DFT results

PBEsol run on manganese diboride (P6/mmm), +2.25% biaxial strain in the (0001) plane finished: calculated electronic band gap = 0.0 eV [observed: unstrained MnB2 (P6/mmm): band gap 0 eV (a metal, no gap)]
PBEsol run on lanthanum scandium aluminum oxide (La2ScAlO6) (R-3), +1.6% biaxial strain in the (0001) plane, other dimensions held finished: direction-averaged hole mass m_h (harmonic mean) = 0.996 m_0, energy relative to the unstrained structure = 7.730 meV per atom, direction-averaged in-plane stress σ_ip (positive for tension) = 6.676 GPa
PBEsol run on rutile MgF2 (P42/mnm), -4.5% uniaxial strain along [100], other dimensions held finished: average nearest-neighbor distance ⟨d_NN⟩ = 1.942 Å, shortest bond length from Mg to its first coordination sphere = 1.942 Å, maximum first-shell Mg–neighbour separation r_max = 1.980 Å
PBEsol run on lutetium fluoride (P-3c1), +2.4% uniaxial strain along [0001] finished: average transverse strain = -0.643 %
LDA run on Se3TeZn4 (Cm), +2% uniaxial strain along [010] finished: volume = 23 Å^3/atom
HSE06@PBE run on GaAl2B3N6 (Amm2), at 4 GPa finished: calculated minimum direct band gap = 3.337 eV
PET-MAD-S 1.6 (machine-learned potential) run on BaSrZr2O6 (P4/mmm), +1% biaxial strain in the (001) plane finished: energy relative to the unstrained structure = 3.159 meV per atom, direction-averaged in-plane stress σ_ip (positive for tension) = 3.413 GPa
PET-OMat-S (machine-learned potential) run on PbSi7C8 (P3m1), at 20 GPa finished: volume = 10 Å^3/atom
r2SCAN+D3(BJ) run on Mo4SSe7 (Pm), -1.5% biaxial strain in the (001) plane (remark: doubtful) finished: conduction-band effective mass = 0.53 m_0
PBEsol run on alpha-tin finished: ρ = 5.670 g/cc, average nearest-neighbor distance ⟨d_NN⟩ = 2.827 Å, a-axis lattice constant = 6.528 Å, mean distance between the tin site and the 4 closest atoms = 2.827 Å [observed: density 5.8 g/cm³ (grey, cubic, 298 K), a = 6.489 Å (298 K, semiconducting form)]
LAK run on Pd-Cd compound Pd3Cd7 (Im-3m), on the lattice of Pd3Ga7 finished: calculated electronic band gap = 0.0 eV
PET-MAD-S 1.6 (machine-learned potential) run on CGeSn2 (P-4m2) finished: lowest zone-center optical phonon frequency (negative if imaginary) = 85.08 1/cm